Simulation summary

- GaIn2Sc2N5 (C2/m), (100) slab, 9.2 Å slab: BLYP (remark: doubtful: it includes the strain energy of another functional's geometry) surface energy per unit area 1.90 J/m^2
- B5P2AsSb2 (Imm2), (010) surface, 6.8 Å film: hybrid DFT (HSE06) (remark: doubtful: it includes the strain energy of another functional's geometry) surface energy per unit area 1.45 J/m^2
- SrMgLaIn (P4mm), (110) surface, 8.4 Å film: DFT (PBEsol) surface energy per unit area 0.67 J/m^2
- InCdAgSe3 (Cm), (010) slab, 4.3 Å slab: hybrid DFT (HSE06) surface energy per unit area 0.23 J/m^2
- Zn3Au4Ni (P4/mmm), (110) slab, 8.8 Å slab: hybrid DFT (HSE06) (remark: doubtful: it includes the strain energy of another functional's geometry) surface energy per unit area 0.91 J/m^2
- Co6Nb6Ta (R-3m), (10-11) slab, 8.4 Å slab: hybrid DFT (HSE06) (remark: doubtful: it includes the strain energy of another functional's geometry) surface energy per unit area 3.07 J/m^2
- Ag4Sn (I4/m), (101) surface, 10.6 Å film: hybrid DFT (HSE06) (remark: doubtful: it includes the strain energy of another functional's geometry) surface energy per unit area 0.78 J/m^2
- BiZnFr (P-6m2), (11-20) slab, 9.4 Å slab: optPBE-vdW (remark: doubtful: it includes the strain energy of another functional's geometry) surface energy per unit area 0.31 J/m^2
- Ni4Fe5Mn (P4mm), (110) slab, 5.2 Å slab: DFT (PBEsol) surface energy per unit area 2.73 J/m^2
- SrLaIr2Ge4 (Amm2), (010) surface, 11.0 Å film: hybrid DFT (HSE06) (remark: doubtful: it includes the strain energy of another functional's geometry) surface energy per unit area 1.22 J/m^2
- L12-ordered Pt3Cr, (111) slab, 6.7 Å slab: DFT (r2SCAN) (remark: doubtful) surface energy per unit area 1.88 J/m^2
- Mo3Nb2Ta (Amm2), (110) slab, 7.8 Å slab: hybrid DFT (HSE06) (remark: doubtful: it includes the strain energy of another functional's geometry) surface energy per unit area 3.12 J/m^2
- Ga2NiBa (Cmcm), (001) slab, 14.1 Å slab: DFT (r2SCAN) surface energy per unit area 0.88 J/m^2
- Au4MnY (P4/mmm), (110) slab, 5.0 Å slab: DFT (PBEsol) surface energy per unit area 1.01 J/m^2
- TaZn3 (P63/mmc), (0001) surface, 11.1 Å film: SevenNet-l3i5 (machine-learned potential) surface energy per unit area 1.22 J/m^2
- Zn6S5Se (P31m), (10-10) slab, 5.7 Å slab: Stillinger-Weber (force field) surface energy per unit area 1.16 J/m^2